{"formula": "H-passivated Si(110) surface with one H bonded to each top-layer Si", "case": "band of the bend of SiH bonded to three Si (10 modes per cell) at the reacting site before the step Si-H* + MoO2Cl2 → Si-MoO2Cl* + HCl, 1.3 nm² cell", "xc": "rev-vdW-DF2", "harmonic freq. (intensity-weighted avg.) [cm^-1]": 604}
{"formula": "neutral Zr atom interacting with a neutral Sn atom in vacuum", "case": "lowest electronic state found, classical scattering by the repulsive part of the potential, by centre-of-mass energy", "xc": "scalar-relativistic MP2", "remark": "not checked against measurements; less sure, as one determinant describes the pair poorly", "σ_MT(E = 100 eV) [Å²]": 5.35, "σ_MT(E = 300 eV) [Å²]": 3.33, "σ_MT(E = 1000 eV) [Å²]": 1.86, "σ_MT(E = 3000 eV) [Å²]": 0.995}
{"formula": "Au", "sg": "Fm-3m", "case": "Vac_Au^{0} center", "xc": "RPBE on rescaled r2SCAN geometries", "remark": "not checked against measurements", "defect formation enthalpy ΔH_f [eV]": 0.27, "experimental value": "Au (fcc, Fm-3m): vacancy formation energy = 0.95 eV"}
{"formula": "InGaZnO4 (amorphous)", "case": "O atom (bonded to 2 In, 1 Ga and 1 Zn; 3.04 Å from the defect) at an O vacancy holding one H (charge -1; as H on metal; the missing O was bonded to 1 In and 3 Ga; nearest metals Ga at 2.0 Å, Ga at 2.2 Å, Ga at 2.5 Å, In at 2.5 Å and In at 2.9 Å)", "xc": "LAK on r2SCAN geometries", "remark": "such values missed their lab check; a learned potential made the glass; metals trap two of the electrons, and in HSE06 such forms are almost never as stable as charge +1", "¹⁷O quadrupole coupling constant (C_Q) [MHz]": 3.45}
{"formula": "amorphous HfO2 with 6.7 OH per nm²", "case": "reaction O-H* + Hf(MeCp)2Me(OMe) → O-Hf(MeCp)2(OMe)* + CH4 (Hf(MeCp)2Me(OMe) = methoxo(methyl)bis(methylcyclopentadienyl)hafnium) at a full inhibitor layer of (dimethylamino)trimethylsilane (bound by SiMe3(NMe2) + H* → SiC3H9* + C2H7N; 2.5 per nm²), 1.19 nm² cell, gas at 10 Pa", "xc": "transition-state theory on rev-vdW-DF2//r2SCAN+rVV10", "remark": "not checked against measurements; a spectator ligand has slipped on or left its metal; one patch of a glass that a learned potential made; with estimated vibrations", "log k (base 10, k in s⁻¹) for the surface reaction from the adsorbed state at 250 °C": -14.1}
{"formula": "gaseous HNSi", "case": "name: iminosilylene", "xc": "CCSD(T)//ωB97X-D3(BJ)", "remark": "more diffuse functions might bind the anion more; the ion is at best metastable", "adiabatic electron affinity [eV]": -0.23}
{"formula": "Cu2As", "sg": "P4/nmm", "case": "r2SCAN structure", "xc": "r2SCAN + Boltzmann transport with a constant mean free path", "remark": "not checked against measurements", "transverse ordinary magnetoresistance Δρ/ρ_0 (three-axis mean, B × mean free path = 100 T·nm) [%]": 1.0, "transverse ordinary magnetoresistance Δρ/ρ_0 (three-axis mean, B × mean free path = 1000 T·nm) [%]": 31, "orbital contribution to the longitudinal magnetoresistance at Bλ = 100 T nm, averaged over x, y and z [%]": 0.47, "orbital contribution to the longitudinal magnetoresistance at Bλ = 1000 T nm, averaged over x, y and z [%]": 13}
{"formula": "amorphous oxide of In and Zn in the atomic ratio 1:3", "case": "O atom (bonded to 3 Zn; 2.91 Å from the defect) at an O vacancy holding one H (charge -1; as H on metal; the missing O was bonded to 4 Zn; nearest metals Zn at 1.3 Å, Zn at 1.7 Å, Zn at 1.7 Å, Zn at 2.8 Å and In at 3.3 Å)", "xc": "DFT-r2SCAN", "remark": "not checked against measurements; a learned potential made the glass; it may ionize in a larger cell; metals trap two of the electrons, and in HSE06 such forms are almost never as stable as charge +1; includes a lasting rearrangement of the glass; without the cell's charged background, about 0.2 eV higher per unit of positive charge; with the core hole its sign may differ", "ΔE_B(O 1s, initial state) with respect to the pristine-film O average [eV]": -0.68, "initial-state chemical shift of the O 1s XPS binding energy from the same atom's defect-free value [eV]": -0.18}